{"compound": "Ba1 Bi1 H1 Mg1", "space_group": "P4/nmm", "method": "PBEsol", "remark": "without LO-TO splitting", "highest-frequency Γ mode without LO–TO splitting [cm⁻¹]": 740}
{"compound": "Ba1 Sr2 Te3", "space_group": "P-3m1", "method": "PET-OMAD-S (machine-learned potential)", "remark": "without LO-TO splitting", "highest-frequency Γ mode without LO–TO splitting [cm⁻¹]": 148}
{"compound": "Cs2NaAlBr6", "space_group": "Fm-3m", "method": "HSE06", "remark": "without LO-TO splitting", "highest-frequency Γ mode without LO–TO splitting [cm⁻¹]": 277}
{"compound": "In1 Pb1 Sb2", "space_group": "R-3m", "method": "HSE06", "remark": "without LO-TO splitting", "highest-frequency Γ mode without LO–TO splitting [cm⁻¹]": 106}
{"compound": "K2NiF4-type calcium orthosilicate", "space_group": "I4/mmm", "system": "(100) biaxial strain, ε = -1%", "method": "rigid-ion Morse (force field)", "remark": "without LO-TO splitting", "highest-frequency Γ mode without LO–TO splitting [cm⁻¹]": 849}
{"compound": "C1 Rh1 V2", "space_group": "R3m", "method": "PBEsol", "remark": "without LO-TO splitting", "highest-frequency Γ mode without LO–TO splitting [cm⁻¹]": 744}
{"compound": "Co2 Fe1 N1 Pd1", "space_group": "P4/mmm", "method": "HSE06", "remark": "doubtful: the differences between the cells may be largely numerical noise or rounding; without LO-TO splitting", "highest-frequency Γ mode without LO–TO splitting [cm⁻¹]": 687}
{"compound": "As1 Nb1 S1", "space_group": "Immm", "method": "SevenNet-0 (machine-learned potential)", "remark": "without LO-TO splitting", "highest-frequency Γ mode without LO–TO splitting [cm⁻¹]": 299}
{"compound": "Sc2AlN3", "space_group": "I4/mmm", "method": "HSE06", "remark": "without LO-TO splitting", "highest-frequency Γ mode without LO–TO splitting [cm⁻¹]": 749}
{"compound": "B19 TiPd", "space_group": "Pmma", "system": "-1.2% biaxial strain in the (100) plane", "method": "r2SCAN", "remark": "without LO-TO splitting", "highest-frequency Γ mode without LO–TO splitting [cm⁻¹]": 247}
{"compound": "Ge1 Mo1 Si1", "space_group": "P3212", "method": "PET-OMat-S (machine-learned potential)", "remark": "without LO-TO splitting", "highest-frequency Γ mode without LO–TO splitting [cm⁻¹]": 348}
{"compound": "Au4 Ba2 Li1 Mg1 Zn4", "space_group": "C2/m", "method": "r2SCAN", "remark": "without LO-TO splitting", "highest-frequency Γ mode without LO–TO splitting [cm⁻¹]": 287}
{"compound": "As1 Cd1 I1 Sr1", "space_group": "R-3m", "method": "r²SCAN+D3(BJ)", "remark": "without LO-TO splitting", "highest-frequency Γ mode without LO–TO splitting [cm⁻¹]": 184}
{"compound": "BaZn2Pb3S6", "space_group": "C2/m", "method": "MACE-MPA-0+D3(BJ) (machine-learned potential)", "remark": "without LO-TO splitting", "highest-frequency Γ mode without LO–TO splitting [cm⁻¹]": 301}
{"compound": "Pd1 Sb2 Sn1", "space_group": "Cmmm", "method": "LDA", "remark": "without LO-TO splitting", "highest-frequency Γ mode without LO–TO splitting [cm⁻¹]": 191}
{"compound": "Al2 In1 P2 Sb1", "space_group": "Cm", "system": "+2.4% uniaxial deformation along [100]", "method": "r2SCAN", "remark": "without LO-TO splitting", "highest-frequency Γ mode without LO–TO splitting [cm⁻¹]": 419}